First-principles data

* gas-phase ion-pair formation e⁻ + Mo(NtBu)2(NMe2)2 → Mo(NtBu)2(NMe2)⁺ + NMe2⁻ + e⁻: PBE0-D3(BJ)//ωB97X-D3(BJ) (remark: not checked against measurements) 0 K thermochemical threshold energy 9.00 eV
* dissociative electron ionisation of an isolated FeI<sub>3</sub> molecule giving neutral FeI<sub>2</sub>, I⁺ and 2 outgoing electrons: ωB97M-V//ωB97X-D3(BJ) (remark: not checked against measurements; unsure, as CCSD(T) disagrees; includes a large, rough spin-orbit shift) 0 K thermochemical threshold energy 11.21 eV
* gas-phase dissociative ionization e⁻ + AcOMe → CH3OC(O)CH2 + H⁺ + 2 e⁻, parent molecule: methyl acetate: r²SCAN-D4//ωB97X-D3(BJ) 0 K thermochemical threshold energy 17.56 eV
* the gas-phase ion-pair formation e⁻ + SiF2(NH2) → SiF2⁺ + NH2⁻ + e⁻: PBE0-D3(BJ)//ωB97X-D3(BJ) (remark: not checked against measurements) 0 K thermochemical threshold energy 12.73 eV
* gas-phase ion-pair dissociation e⁻ + Ir(O)H → IrH⁺ + O⁻ + e⁻: ωB97M-V//ωB97X-D3(BJ) (remark: not checked against measurements) 0 K thermochemical threshold energy 11.83 eV
* gas-phase dissociative ionization e⁻ + AlMe2(O2CH) → AlMe2⁺ + O2CH + 2 e⁻: B2GP-PLYP-D3(BJ)//ωB97X-D3(BJ) (remark: not checked against measurements) 0 K thermochemical threshold energy 12.24 eV
* the gas-phase dissociative ionization e⁻ + InMe2(AsH3) → InMe2 + AsH3⁺ + 2 e⁻: ωB97M-V//ωB97X-D3(BJ) (remark: not checked against measurements) 0 K thermochemical threshold energy 9.87 eV
* the gas-phase dissociative ionization e⁻ + Mo(CO) → Mo⁺ + CO + 2 e⁻: B2GP-PLYP-D3(BJ)//ωB97X-D3(BJ) (remark: not checked against measurements) 0 K thermochemical threshold energy 7.41 eV
* the gas-phase ion-pair formation e⁻ + Ru(chd) → Ru⁻ + chd⁺ + e⁻, chd: 1,3-cyclohexadiene: PBE0-D3(BJ)//ωB97X-D3(BJ) (remark: not checked against measurements; an atom's spin-orbit lowering may be too small) 0 K thermochemical threshold energy 9.27 eV
* gas-phase dissociative ionization e⁻ + SiMe2(tBu) → SiMe2⁺ + tBu + 2 e⁻: B2GP-PLYP-D3(BJ)//ωB97X-D3(BJ) (remark: not checked against measurements) 0 K thermochemical threshold energy 9.95 eV
* gas-phase SiH<sub>2</sub>Cl⁺ production via e⁻ + Si<sub>2</sub>H<sub>5</sub>Cl → SiH<sub>2</sub>Cl⁺ + SiH<sub>3</sub> + 2e⁻, parent molecule: chlorodisilane: r²SCAN-D4//ωB97X-D3(BJ) (remark: not checked against measurements) 0 K thermochemical threshold energy 11.04 eV
* dissociative electron ionisation of an isolated AsClBr<sub>2</sub> molecule giving neutral AsClBr, Br⁺ and 2 outgoing electrons: r²SCAN-D4//ωB97X-D3(BJ) (remark: not checked against measurements) 0 K thermochemical threshold energy 14.42 eV
* gas-phase ion-pair formation e⁻ + HfCpMe → HfCp⁺ + CH3⁻ + e⁻: ωB97M-V//ωB97X-D3(BJ) (remark: not checked against measurements; spin-contaminated; a ground state's spin is unsure) 0 K thermochemical threshold energy 9.05 eV
* gas-phase dissociative electron attachment e⁻ + ZrCl2(NEt2) → ZrCl(NEt2) + Cl⁻: PBE0-D3(BJ)//ωB97X-D3(BJ) (remark: not checked against measurements; a ground state's spin is unsure) 0 K thermochemical threshold energy 1.83 eV
* gas-phase dissociative ionization e⁻ + AlMe2(nPr) → AlMe2 + nPr⁺ (rearranged) + 2 e⁻: CCSD(T)//ωB97X-D3(BJ) (remark: not checked against measurements) 0 K thermochemical threshold energy 10.63 eV
* gas-phase dissociative electron attachment e⁻ + Zn(iBu) → Zn + iBu⁻: PBE0-D3(BJ)//ωB97X-D3(BJ) (remark: not checked against measurements) 0 K thermochemical threshold energy 0.63 eV
* the gas-phase dissociative ionization e⁻ + BaO → Ba⁺ + O + 2 e⁻: CCSD(T)//ωB97X-D3(BJ) (remark: not checked against measurements) 0 K thermochemical threshold energy 10.74 eV
* GeH<sub>2</sub>(GeH<sub>3</sub>)⁻ + H dissociation channel of electron attachment to an isolated Ge<sub>2</sub>H<sub>6</sub> molecule: PBE0-D3(BJ)//ωB97X-D3(BJ) (remark: not checked against measurements) 0 K thermochemical threshold energy 1.33 eV
* reaction GeOI<sub>2</sub>(g) + e⁻ → GeOI⁺(g, rearranged) + I⁻(g) + e⁻: r²SCAN-D4//ωB97X-D3(BJ) (remark: not checked against measurements) 0 K thermochemical threshold energy 7.48 eV
* gas-phase dissociative ionization e⁻ + InMe2(SiCl3) → InMe(SiCl3)⁺ + CH3 + 2 e⁻: PBE0-D3(BJ)//ωB97X-D3(BJ) (remark: not checked against measurements) 0 K thermochemical threshold energy 8.89 eV
* gas-phase ion-pair dissociation e⁻ + SiHFClI → SiFClI⁺ + H⁻ + e⁻: ωB97M-V//ωB97X-D3(BJ) (remark: not checked against measurements) 0 K thermochemical threshold energy 10.86 eV
* gas-phase dissociative electron attachment e⁻ + CF2=CFCH=CH2 → CH2CCFCF2 + H⁻, parent molecule: 1,1,2-trifluoro-1,3-butadiene: B2GP-PLYP-D3(BJ)//ωB97X-D3(BJ) (remark: not checked against measurements) 0 K thermochemical threshold energy 3.95 eV
* neutral loss of CO on electron ionization of gas-phase Rh(SiH<sub>3</sub>)(CO) (giving rearranged Rh(SiH<sub>3</sub>)⁺ + 2e⁻): PBE0-D3(BJ)//ωB97X-D3(BJ) (remark: not checked against measurements) 0 K thermochemical threshold energy 9.58 eV
* the gas-phase dissociative electron attachment e⁻ + WCl5(NCO) → WCl4(NCO)⁻ + Cl: r²SCAN-D4//ωB97X-D3(BJ) (remark: not checked against measurements) 0 K thermochemical threshold energy -0.52 eV